Simulation summary

ZnInPS in R3m was studied in DFT-HSE06, where its minimum vertical separation between the two lowest conduction bands near the CBM (HSE06, up to 5 eV) equals 1.19 eV. Within DFT-r2SCAN, SrMg3Zn2 in P6/mmm is found to have a shear modulus G of 24 GPa and a modulus of elasticity of 60 GPa. WS2 in P-62c was studied in r2SCAN+rVV10, where its crystallographic density D_x equals 7.27 g/cm³, its formation energy with respect to competing phases equals 13 meV atom⁻¹ and its cohesive energy per atom equals 5.75 eV/atom. In experiments on WS2 (P63/mmc), the density is 7.4 g/cm³ and the cohesive energy is 5.71 eV per atom (heats of formation). Within phonons at Γ and the response to a field (r2SCAN+rVV10), Ca5Sb2Te2 in Cmce is found to have an AMSET input static dielectric constant ε_0 of 17.5 and an effective polar-optical-phonon (POP) energy of 22 meV. Rb6SnI8 in R-3 was studied in r2SCAN+rVV10, an upper bound, where its E_nonpolar − E_polar equals 0.0 meV atom⁻¹ and its polarization switching barrier equals 0.0 meV atom⁻¹. Within DFT-HSE06, ordered Ga0.2Al0.8P in Imm2 is found to have a lattice thermal conductivity (LTC) along the highest-LTC direction, HSE06-BTE, 300 K of 56.38 W/m-K. PbV4O9 in P4/n (temperature: 300) was studied in r2SCAN+U (remark: without scattering by spins), where its largest principal value of the r2SCAN+U BTE lattice thermal conductivity tensor at room temperature equals 5.22 W/m-K, its r2SCAN+U BTE mean phonon thermal conductivity at room temperature neglecting phonon-isotope scattering equals 4.24 W/m-K, its κ_ph,a (300 K, r2SCAN+U BTE) equals 5.22 W/m-K, its lattice thermal conductivity along the b axis at room temperature (BTE, r2SCAN+U) equals 5.22 W/m-K and its lattice thermal conductivity along the c axis at room temperature (BTE, r2SCAN+U) equals 2.19 W/m-K. LaNb3O6 in P6_322 (ISPIN = 1) was studied in DFT-r2SCAN, where its E_f equals -3.00 eV/atom.